compound & case & theory & remark & Al 2p3/2 binding energy (referenced to the vacuum level of the adsorbate-free surface, calibrated to one measured line) [eV] \\
\hline
bare amorphous Al2O3 substrate & surface Al atom (bonded to 5 O; 2.4 Å below the adsorbate-free surface's top heavy atom) beside reacted acetylacetone (enol) (split into C5H7O2 (on Al) and H (on O)), adsorption density 0.90 nm⁻² & r²SCAN ΔSCF on r²SCAN+rVV10 geometries & one small patch, and a learned potential made the glass; its calibration, in a metal, may not carry over; other products may be lower & 80.05 \\